| Compound | Symmetry | Method | Result |
|---|---|---|---|
| Ca3Cu2Ga2 | Pbcm, no. 57 | r2SCAN meta-GGA | PDOS(EF) of calcium 3d orbitals per eV per atom of Ca 0.39; PDOS(EF) of copper 3d orbitals per eV per atom of Cu 0.12; PDOS(EF) of gallium 4s orbitals per eV per atom of Ga 0.025; PDOS(EF) of gallium 4p orbitals per eV per atom of Ga 0.71 |
| Co4Ir2NiRh | P4/mmm, no. 123 | r2SCAN meta-GGA | PDOS(EF) of cobalt 3d orbitals per eV per atom of Co 0.81; PDOS(EF) of nickel 3d orbitals per eV per atom of Ni 0.57; PDOS(EF) of rhodium 4d orbitals per eV per atom of Rh 0.69; PDOS(EF) of iridium 5d orbitals per eV per atom of Ir 0.49 |